HSE06-D3(BJ)//r²SCAN+rVV10 with a CCSD(T) cluster correction run on otherwise H-covered Si(110), reaction PH3(g) → PH2* + H* (dissociative adsorption; PH2 goes to the Si atom and H to the Ge atom) at two bonded surface atoms (bare Si and bare Ge), 1.25 nm² cell (remark: not checked against measurements) finished: adsorption energy before reaction (negative if bound) = -1.08 eV, ΔE_rxn from the separated reactants to the product = -2.06 eV
r²SCAN+rVV10 run on polar Pca2₁ orthorhombic ZrO2, on a (001) polar-phase template at -1% epitaxial strain, each phase in its own minimum-energy orientation finished: V/N_cation = 33.44 Å³, half the trace of the in-plane stress tensor (tensile positive) = -4.8 GPa
a collision-limit estimate on ωB97M(2)//PBE0-D3(BJ) run on gas-phase reaction MoPhCl5 → MoCl5 + Ph (remark: not checked against measurements) finished: log10(k∞,max/s⁻¹) at 200 °C = 8.4, log10(k∞,max/s⁻¹) at 300 °C = 10.2, log10(k∞,max/s⁻¹) at 400 °C = 11.5
transition-state theory on ωB97M-V//r²SCAN+rVV10 run on amorphous Si3N4 with 4.3 NH2 and 4.3 NH per nm², reaction [C5H7O2]* + Ti(NMe2)4 → NMe2* + [C5H7O2]Ti(NMe2)3 (Ti(NMe2)4 = tetrakis(dimethylamido)titanium) at a full inhibitor layer of acetylacetone (enol) (bound by Hacac + NH2* → C5H7O2* + NH3; 3.4 per nm²), 1.16 nm² cell, gas at 10 Pa (remark: not checked against measurements; from a constrained structure, not a true saddle; its edge-sharing tetrahedra may be unusually reactive; one patch of a glass that a learned potential made; the final products' energy is unknown; the slab has a lower form; with estimated vibrations) finished: log10 of net reaction events per site per second at 150 °C, disregarding competing reactions = -59.4, log10 of net reaction events per site per second at 250 °C, disregarding competing reactions = -48.8, log10 of net reaction events per site per second at 350 °C, disregarding competing reactions = -41.6
r²SCAN on r²SCAN+rVV10 geometries run on bare (110)-oriented molybdenum surface, surface Mo atom (bonded to 10 Mo, and to O of the adsorbate; 0.4 Å above the adsorbate-free surface's top heavy atom) beside intact adsorbed MoO2Cl2, coverage 0.89 × 10¹⁴ cm⁻² (remark: partly dissociated, with a bond stretched by over 18%; at best metastable, as a reacted form is lower) finished: Bader atomic charge q(Mo) in the electronic ground state = 0.50 e, Bader charge on core-ionised Mo, counting the hole's positive charge = 0.06 e
r2SCAN meta-GGA run on amorphous InGaZnO4 (a-InGaZnO4), O atom (bonded to 1 In, 1 Ga and 2 Zn; 3.21 Å from the defect) at interstitial H (charge -1; as a hydroxyl; nearest metals Zn at 2.6 Å, Zn at 2.7 Å, In at 2.7 Å, In at 2.9 Å and Zn at 3.4 Å) (remark: such values missed their lab check; a learned potential made the glass; it may ionize in a larger cell; metals trap two of the electrons, and in HSE06 such forms are almost never as stable as charge +1) finished: ¹⁷O quadrupole coupling C_Q (eQV_zz/h) = 3.53 MHz, electric field gradient asymmetry parameter = 0.29
r²SCAN+rVV10 run on uncovered Ru(10-10) surface, etch step HCl(g) → Cl (on 2 Ru) + H (on 3 Ru) (HCl breaking its H-Cl bond), 0.92 nm² supercell (remark: not checked against measurements; no saddle was found; r2SCAN+rVV10's magnetism here may be an artefact) finished: ETS − EIS = 0.00 eV
HSE06 hybrid DFT run on an N vacancy near the interface of pseudomorphic Al0.25Ga0.75N on GaN(0001), 1.0 Å into the Al0.25Ga0.75N from interface 1, the Ga face, (0001), of GaN against Al0.25Ga0.75N, at a site bonded to 4 Ga (remark: one site in one model; a metastable level; this method missed its lab check) finished: E(+2/+1) − EV, with EV of Al0.25Ga0.75N = 0.63 eV, conduction band minimum of Al0.25Ga0.75N minus the (+2/+1) charge transition level = 3.08 eV
r2SCAN meta-GGA run on Pca2₁ Hf0.5Zr0.5O2 with 3.12% Mg on cation sites, compensated by vacancies on 1.56% of O sites, film orientation (111), biaxial strain 0%, one Zr16Hf15MgO63 SQS, switching path: uniform, via tetragonal (remark: not checked against measurements) finished: ferroelectric switching barrier = 49.1 meV per formula unit, relative energy of the reversed state (initial state = 0, dopants not redistributed) = 10.6 meV per formula unit, spontaneous polarisation along c, taken as half the switched charge = 47.8 μC cm⁻²
DFT (PBEsol) run on Pca2₁ ZrO2 with 6.25% Gd on cation sites, compensated by vacancies on 1.56% of O sites, (001) film, -1% biaxial strain, Zr30Gd2O63 SQS cell, homogeneous polarization switching via Pbcm with O crossing the cation planes (remark: not checked against measurements) finished: ferroelectric switching barrier = 145.0 meV per formula unit, relative energy of the reversed state (initial state = 0, dopants not redistributed) = 15.1 meV per formula unit, spontaneous polarisation along c, taken as half the switched charge = 67.6 μC cm⁻²
DFT (PBEsol) run on orthorhombic GdAlO3 finished: ε(0) (at 0 K) = 17.5
CCSD(T)//ωB97X-D3(BJ) run on gaseous PtCl4, name: platinum tetrachloride (remark: not checked against measurements) finished: first vertical ionization energy = 10.99 eV, vertical first electron affinity = 5.09 eV, electron affinity E(optimized neutral) − E(optimized anion) = 5.25 eV, anion VDE = 5.35 eV
ωB97M-V/SMD//B3LYP-D4 run on the aqueous cleavage of the Si-Si bond of SiF-Si under the dimer of a nine-atom cage cut from Si(100) and capped with H (a cluster model of silicon) by HF, 3 further explicit waters, etchant at 1 mol/L, associative path (remark: this method missed its lab check) finished: gas-phase electronic component of the free-energy barrier at 25 °C = 76.1 kJ mol⁻¹, continuum solvation contribution to the Gibbs energy of activation at 25 °C = -43.4 kJ mol⁻¹, vibrational zero-point term in the activation Gibbs energy at T = 25 °C = 0.8 kJ mol⁻¹, thermal enthalpy part of the Gibbs energy barrier at 25 °C = 3.4 kJ mol⁻¹, −TΔS‡ at 25 °C = 45.0 kJ mol⁻¹
DLPNO-CCSD(T)/CBS//B3LYP-D4 plus ωB97M-V/SMD solvation with no outer waters and a literature proton hydration energy run on uptake of one H2O molecule by [Ge(C4H4O6)(OH)2(H2O)](aq) yielding [Ge(C4H4O6)(OH)3(H2O)]⁻(aq) plus H⁺(aq), ligand, in any protonation state: L-tartrate (remark: the same calculation in ωB97M-V/SMD missed its lab check; the method's mean absolute error on like measurements is 4.4 log units) finished: acid ionization constant (pK_a) at 25 °C = 5.3
transition-state theory on rev-vdW-DF2//r²SCAN+rVV10 run on bare W(110), reaction Hf(NMe2)4 → Hf(NMe2)3* + NMe2* (Hf(NMe2)4 = tetrakis(dimethylamido)hafnium) at a full inhibitor layer of butanal (bound by butanal → C4H7O* + ½ H2; 4.0 per nm²), less one molecule per cell,, 1.48 nm² cell, gas at 10 Pa (remark: not checked against measurements; with estimated vibrations) finished: log10 k_fwd (k_fwd in s⁻¹, adsorbed reactant) at 250 °C = 3.8
r²SCAN+rVV10 run on Ir (111), bare, reaction BuSH → C4H9S* + H* (by C-H scission; BuSH = butanethiol), surface cell area 1.02 nm² finished: Bader partial charge on the reacting C atom in the transition-state structure = -0.10 e, Bader partial charge on the reacting H atom in the transition-state structure = 0.04 e
r2SCAN meta-GGA run on amorphous In-Ga-Zn-O (In:Ga:Zn = 5:1:6), In atom (bonded to 5 O; 3.72 Å from the defect) at an O vacancy holding one H (charge +1; as H on metal; the missing O was bonded to 1 In, 1 Ga and 2 Zn; nearest metals Ga at 1.8 Å, Zn at 2.0 Å, In at 2.1 Å, Zn at 2.7 Å and Zn at 3.0 Å) (remark: not checked against measurements; a learned potential made the glass; without the cell's charged background, about 0.2 eV higher per unit of positive charge; with the core hole its sign may differ) finished: initial-state ΔBE(In 1s) vs. the In mean in the defect-free film = 0.14 eV, initial-state indium 1s core-electron binding energy minus that of the same atom without the defect = 0.17 eV
HISS run on HfO2 (Pca21), vacancy of O, on the O site with 4 Hf neighbours at a mean 2.18 Å, net spin 0 μB at charge +2 and 1 μB at charge +1, in a metastable form at charge +1 (remark: such values missed their lab check) finished: vertical emission energy for radiative electron capture at charge state +2 = 0.97 eV, optical ionization energy (vertical) for electron detrapping from charge +1 = 4.06 eV, vertical luminescence energy for valence-band hole capture, initial defect charge +1 = 2.90 eV, vertical photoionisation energy for hole release from charge state +2 = 6.00 eV
HSE06 on r²SCAN+rVV10 geometries run on layered hexagonal phase of Ga0.75Sc0.25N with a lutetium cation fraction of 2.08%, constrained to stay flat, zero pressure, one Ga35Sc12LuN48 SQS (remark: not checked against measurements) finished: highest occupied level relative to that of the wurtzite phase, aligned at the anions = 0.83 eV, ΔCBM vs. wurtzite, anion alignment = -0.08 eV
DD-r²SCAN run on β-Ga2O3 (C2/m), C_O, at the O site with 3 Ga neighbors (average distance 1.91 Å), spin moment 1 μB in the +3 charge state and 0 μB in the +2 charge state, with the +3 charge state in a metastable structure (remark: it has rearranged away from the named sites; one charge is never the lowest (negative U); such values missed their lab check) finished: E_rel (q = +3, from the q = +2 geometry) = 1.42 eV, dimensionless Huang–Rhys coupling constant S for the defect relaxing in charge state +3 from its charge +2 geometry = 39, effective vibrational energy ħΩ of the charge +3 state along the +3/+2 configuration coordinate = 32 meV, E_rel (q = +2, from the q = +3 geometry) = 1.59 eV, dimensionless Huang–Rhys coupling constant S for the defect relaxing in charge state +2 from its charge +3 geometry = 37, effective vibrational energy ħΩ of the charge +2 state along the +3/+2 configuration coordinate = 39 meV
rev-vdW-DF2 run on SiH(NMe2)3 adsorbed on TiN(111), with a full layer of O in the places of the next N, and H on one O in three, coverage 1.08 × 10¹⁴ cm⁻², molecular state (remark: not checked against measurements; an idealized termination) finished: adsorption energy (negative if bound) = -1.02 eV
r²SCAN+rVV10 run on Ta_6 cluster on the clean GaN(10-10) surface, no chemical reaction with the support (remark: this method missed its lab check; a larger cell may hold a lower, longer shape; rests on an intact structure that is metastable against reacting with the surface; the flat form isn't level) finished: energy of the heaped or upright form less the flat-lying form = 0.70 eV
binary-encounter-Bethe (BEB) theory on Hartree-Fock orbitals with an ωB97M-V threshold run on gaseous AsO2, name: arsenic dioxide (remark: not checked against measurements; its ionization threshold is unsure) finished: peak electron-impact TICS = 5.44 Å², electron ionization (EI) cross-section peak energy = 89 eV
B2GP-PLYP-D3(BJ)//ωB97X-D3(BJ) run on fragmentation of an isolated HfCl3(OAc) molecule into HfCl3⁻ and OAc upon electron attachment (remark: not checked against measurements) finished: thermochemical onset at 0 K = 4.41 eV